Calculated properties

With PBE, we obtain for La2AgCuAs4 (#115) a density of states N(E) averaged over approximately E_F ± 0.2 eV of 0.231 states/eV per atom.
Experimentally, GaAs (F-43m) has a Debye temperature of 360 K (300 K). Calculations on GaAs (P63/mmc) with PET-MAD-S 1.6 (machine-learned potential) yield a θ_D^el of 189.2 K.
With PBE, we obtain for CdPb3TeSe3 (Cm) (on the lattice of Pb3GeTeSe3) a mean nearest-neighbour distance of 2.895 Å and an average distance from the Cd site to its 3 nearest neighbors of 2.785 Å.
With LDA, we obtain for fluorite-type gold dialuminide (at 12 GPa) a density of states N(E) averaged over approximately E_F ± 0.2 eV of 0.289 states/eV per atom and a Fermi-surface average of v_F of 10.95 10⁵ m/s.
Calculations on ordered GaP0.25As0.5Sb0.25 (#121) with PBE+D3 yield a calculated E_gap of 0.38 eV.
With PBE, we obtain for ordered CaCd0.5Zn0.5S2 (#123) a V/N of 21.3 Å³ per atom.
With PBEsol, we obtain for AuZn2 (#139) (+1.5% uniaxial strain along [110]) a lattice constant a of 3.319 Å, a c lattice constant of 8.206 Å, a ρ of 12.04 g/cm³, a mean nearest-neighbour distance of 2.689 Å, a shortest Au–neighbor distance in the first coordination shell of 2.705 Å and a largest Au–ligand distance in the first coordination shell of 2.744 Å.
Calculations on Ti5CN4 (R-3m) with PBE yield a density of states N(E) averaged over approximately E_F ± 0.2 eV of 0.400 states/eV per atom.
Calculations on Zr2N2O (#139) with PBE (remark: doubtful) yield a hole effective mass (harmonic mean over directions) of 0.630 m_0.
With PBEsol, we obtain for Ca3PSb (#25) (-2.25% biaxial strain in the (010) plane) a strain-induced change in total energy of 5.693 meV/atom and a mean in-plane stress (negative in compression) of -1.180 GPa.
Measurements on TiO2 (anatase, I41/amd) find a hole mass of 0.8 m_e. With PBE, we obtain for TiO2 (P42nm) (remark: doubtful) a hole effective mass (harmonic mean over directions) of 3.096 m_0.
Calculations on ordered H2Mg0.5Zn0.5O2 (#12) with PBE+D3(BJ) yield a Hill shear modulus of 39.37 GPa, a Hill-averaged Young's modulus of 96.65 GPa and a Voigt-Reuss-Hill Poisson ratio ν_VRH of 0.227.
With PBE, we obtain for Al2PAs (R-3m) (+1% biaxial strain in the (0001) plane) an ε_zz (z normal to the (0001) plane) of -0.914 %.
Calculations on InSc3O6 (Pm) (at 8 GPa) with PBE yield a V/N of 12.2 Å³ per atom.
Calculations on Ti2TaVSi4 (#47) (-1.2% uniaxial strain along [100]) with PBEsol yield a V/N of 14.0 Å³ per atom.
Calculations on Au4InAg (#146) (+1% biaxial strain in the (0001) plane) with PBEsol yield a V/N of 17.8 Å³ per atom.
With PBE, we obtain for Cd2HgZnSe4 (Cm) a ΔH_f of -0.53 eV/atom.
Calculations on Ag4PdNiSn2 (#115) with PBEsol yield a ΔH_f of -0.12 eV/atom.
Calculations on MgPbZn4S6 (#160) with LDA yield a ΔH_f of -0.86 eV/atom.
Calculations on CaMgPI (#160) with MACE-MPA-0+D3(BJ) (machine-learned potential) yield a Hill shear modulus of 21.93 GPa, a Hill-averaged Young's modulus of 57.03 GPa, an elastic stiffness constant C11 of 91.90 GPa, an elastic stiffness constant C12 of 32.43 GPa, an elastic stiffness constant C13 of 26.11 GPa and an elastic stiffness constant C33 of 77.71 GPa.
With r²SCAN, we obtain for NaTaN2 (#166) (+3% biaxial strain in the (0001) plane) a V/N of 12.5 Å³ per atom.
Calculations on ordered In0.5Sc0.25Al0.25N (#156) (on the lattice of In2GaAlN4) with HSEsol yield a calculated E_gap of 1.91 eV.
Calculations on GaAl3O6 (R32) (R32 order with 50% unlike pairs) with MACE-MPA-0+D3(BJ) (machine-learned potential) yield a total energy with respect to the R3-ordered phase of 8.308 meV/atom.
Measurements on MnRh2Sn (Fm-3m) find a saturation moment per atom of 0.775 μB (L2_1). Calculations on Heusler MnRh2Sn (#225) with RPBE yield a net magnetic moment μ of 1.18 μB per atom.
With PBE, we obtain for a freestanding sheet of stannic selenide (SnSe2) (+1.5% biaxial strain in its plane) an electron affinity (EA) of 5.33 eV.
Calculations on ordered Ba0.5Sr0.5Zr0.5Ti0.5O3 (#25) (+0.75% uniaxial strain along [001]) with PBE (remark: doubtful) yield a hole effective mass (harmonic mean over directions) of 1.332 m_0.
With PBE, we obtain for PbGeSi2O8 (#156) a V/N of 21.6 Å³ per atom.
With MACE-MPA-0 (machine-learned potential), we obtain for cubic titanium(IV) carbide (remark: without LO-TO splitting) a highest optical phonon frequency at Γ of 461 cm⁻¹.
With PET-OMat-S (machine-learned potential), we obtain for TaNbV (#74) (-2.25% biaxial strain in the (001) plane) a V/N of 16.8 Å³ per atom.
Calculations on Sr2ScNbO6 (#123) with LDA (remark: doubtful: it includes the strain energy of another functional's geometry) yield a ΔH_f of -3.64 eV/atom.
With PBE, we obtain for karrooite (magnesium dititanate) (+2% biaxial strain in the (100) plane, other dimensions held) (remark: doubtful) a m_e* of 1.88 m_0.
Calculations on TaVO5 (#63) with PBE+U yield a calculated minimum vertical band gap of 1.058 eV.